DFT results

compound & system & functional & remark & result \\
\hline
amorphous Ta2O5 with 4.7 OH per nm² & inhibitor layer of acetylacetone (enol) (bound by Hacac + OH* → C5H7O2* + H2O), 1.27 nm² cell, 0.8 molecules per nm² & r2SCAN+rVV10 & one patch of a glass that a learned potential made; the slab has a lower form & van der Waals surface coverage 0.28; D$_{max}$ of the openings in the layer 8.2 Å; mean height of the topmost atoms of the molecules above the surface 2.4 Å \\
free-standing ($\bar{1}$11) slab of monoclinic (P21/c) HfO$_{2}$ with 5 cation layers & with 1 H2O taken up on each face per 44 Å² cell & r2SCAN on r2SCAN+rVV10 geometries & not checked against measurements; sensitive to the arrangement of H & vacuum-level difference ΔE$_{vac}$ between the two sides (absolute value) 0.00 eV \\
Si(nPr)(OMe)3 adsorbed on TiN(111), with a full layer of O in the places of the next N & coverage 0.68 per nm², intact & rev-vdW-DF2 & not checked against measurements; an idealized termination; a bond of the surface opens & adsorption energy (negative if bound) -1.42 eV \\
otherwise H-covered Si(001)-2×1 & reaction Si2H6(g) → SiH3* + SiH3* (dissociative adsorption; SiH3 goes to the Si atom and SiH3 to the Ge atom) at the two atoms of one dimer (bare Si and bare Ge), 2.36 nm² cell & rev-vdW-DF2//r2SCAN+rVV10 & r2SCAN+rVV10 missed its lab check on barriers & surface reaction barrier from the adsorbed reactant, E$_{act}$ 0.70 eV; E$_{TS}$ relative to separated reactants 0.18 eV; reverse activation energy 2.35 eV; maximum uphill energy along the reaction pathway, from any state to any later one 0.70 eV \\